planar-constrained hexagonal h-AlN with 8.33% of the cations replaced by Y, epitaxially strained to the (0001) plane of the wurtzite phase at 0% biaxial strain, single Al44Y4N48 SQS by r2SCAN meta-GGA (remark: not checked against measurements) => energy above the wurtzite film 412.1 meV per formula unit
the reaction Br2* → 2 Br* on Mo/Si-terminated tetragonal MoSi2(110) by r2SCAN+rVV10//rev-vdW-DF2 (remark: the same calculation in rev-vdW-DF2 missed its lab check; no saddle, as the path falls straight to the products; a reactant or product has no intact minimum) => top of the proposed energy profile, with the gas-phase reactant as the zero of energy -1.71 eV